Simulation summary

| Compound | Space group | System | Functional | Remark | Result |
|---|---|---|---|---|---|
| SrMg6Zn4 | P-6m2 | neutral vacancy on the magnesium sublattice (V_Mg) (11-fold site), vs. pure elements, 33 atoms/cell | hybrid DFT (HSE06) | doubtful: it includes the strain energy of another functional's geometry | formation energy E_f 1.16 eV |
| Ti2Rh(001) slab | Cmcm | 6.5-Å-thick slab | hybrid DFT (HSE06) | - | work function φ 4.39 eV |
| Ni8Au | I4/mmm | - | PBEsol+DMFT | - | maximum dynamically screened moment of a d shell in the paramagnetic state 0.337 μ_B; maximum equal-time d-shell moment 1.036 μ_B |
| NiHfAs2 | P4/nmm | (100) surface, 9.5 Å film | DFT (r2SCAN) | - | surface energy γ 1.28 J/m² |
| Mn2Co3PtNi2 | Cmmm | - | DFT (r2SCAN) | - | formation energy from the elements -0.17 eV atom⁻¹ |
| RhCu4Al5 | - | (110) slab, ~9 Å thick ({310} of the parent cubic lattice), outermost Cu replaced by Ni | DFT-PBEsol | - | work function φ 4.37 eV |
| Ba6Au3Cu9Zn2As10 | P1 | pair arrangement: intermediate | hybrid DFT (HSE06) | - | electronic density of states near the Fermi level (within about 0.4 eV) 0.180 states/eV per atom |
| As2S2Se | - | lead-for-arsenic substitution (Pb_As) (site 2 of 2) in a sheet, 1 in every 8 substituted | mBEEF | doubtful | work function φ 6.25 eV |